First-principles data

LiFeF4 (Cmmm, No. 65) was studied in LDA+U, where its total magnetic moment per atom equals 0.00 μB per atom.